First-principles data

Q: What does rev-vdW-DF2 give for the reaction MoCl5* + Si* → MoCl4* + SiCl* on Si-terminated tetragonal MoSi2(112) (remark: the surface itself rearranges; a lower path, on which other bonds change too, may exist; further bonds break past the saddle)?
A: The Mo-Cl bond length in the transition state (breaking bond) is 3.11 Å, the transition-state Cl–Si distance for the bond being formed is 2.29 Å, the magnitude of the imaginary frequency at the transition state in the rigid-slab approximation is 150 cm^-1, the Q_ads^TS (Bader, net) is -1.51 e and the ΔE_ZPE‡ for the forward reaction is -0.02 eV.

Task: estimate the rev-vdW-DF2 result for the bond scission of adsorbed MoCl2 that gives MoCl* and Cl* on molybdenum (321).
Answer: Mo-Cl bond length in the transition state (breaking bond) 2.72 Å, magnitude of the imaginary frequency at the transition state in the rigid-slab approximation 81 cm^-1, Q_ads^TS (Bader, net) -0.99 e and ΔE_ZPE‡ for the forward reaction -0.02 eV